First-principles data

Compound & Space group & Case & Theory & Theoretical band gap [eV] \\
\hline
rhombohedral CdSnSeTe & R3m & two-dimensional (2D) nanosheet, 3L & r²SCAN+D3(BJ) & 0.0 \\
tetragonal YFe$_4$Ge$_2$(100) slab & P4$_2$/mnm & d$_{slab}$ = 10.7 Å & HSE06 & 0.0 \\
monoclinic BaHBr$_2$ & P2/m & - & HSE06 & 5.7 \\
tetragonal LaInO & P4/nmm & - & HSE06 & 0.0 \\
Ti2TaZn6 & P6/mmm & (10-10) surface, 18.9 Å film & HSE06 & 0.0 \\
orthorhombic Hg$_3$TeSe$_2$ & Cmc2$_1$ & - & r²SCAN0 & 0.5 \\
orthorhombic Ta$_2$NbMoCo$_2$ & Fmm2 & - & HSE06 & 0.0 \\
trigonal CaBi$_2$O$_6$(11-20) slab & P-31m & d$_{slab}$ = 11.1 Å & HISS & 3.1 \\